compound  space group  case  method  remark  volume [Å3/atom]
tetragonal TiCoNi2  P4/mmm  +1% (001) biaxial strain  EAM (force field)  -  12.4
monoclinic Ti6SiGe5  C2  -  GAM  -  15.3
Ga4AlP5  I-4m2  at 4.5 GPa  PBEsol  -  19.2
rhombohedral CdMoF6  R-3  -0.8% (0001) biaxial strain  r2SCAN+rVV10  -  13.8
monoclinic HfZrCo2B6  C2/m  -  MACE-MPA-0 (machine-learned potential)  -  9.2
double perovskite LiLa2TaO6  -  pressurized to 12 GPa  MACE-MPA-0 (machine-learned potential)  -  12.0
Cd7S2Se2Te3  R3m  -  Stillinger-Weber (force field)  -  29.4
chalcopyrite CuBS2  -  -0.8% (100) biaxial strain  PET-OMAD-S (machine-learned potential)  -  13.6
Ge6NbTe8  R-3  -  rev-vdW-DF2  -  30.3
monoclinic AgHg2GaS2Se2  Cm  -  PBEsol  -  24.7
C6Br2N4S2  P21/c  at 6 GPa  HSE06+D3  -  13.3
orthorhombic Ca2Ir2Al  Immm  uniaxially strained by +1.5% along [001]  r2SCAN  -  20.7
tetragonal Ir3Al  I4/mcm  +2% (001) biaxial strain  r2SCAN  -  14.3
Cu3AsSSe3  Cm  -  PBEsol  -  20.2
tetragonal Na2InBS4  I-4  -  PBEsol  -  21.1
triclinic Ag5Cu2Au  P1  -  MACE-MPA-0 (machine-learned potential)  -  16.6
Sn5S4Se6  P3m1  -  r2SCAN+D3(BJ)  -  24.9
tetragonal MnCuCo4Sn2  P4/mmm  -  r2SCAN  doubtful: it relaxed to a cell whose proportions differ from the given one's by over 8%  13.3
CrFeH  Pmma  +1.5% biaxial strain in the (100) plane  optB88-vdW  -  8.1
NaLiCoS2  Cm  -  PBEsol  -  16.5
hexagonal ZrW2AlC2  P63/mmc  -  r2SCAN  -  13.1
trigonal SnSiO4  P312  -3% (0001) biaxial strain  rigid-ion Morse (force field)  -  19.3
tetragonal TaRuFe2  P4/mmm  -  revTPSS  -  13.0
cubic Ti3GeO  Pm-3m  -  AM05  -  13.3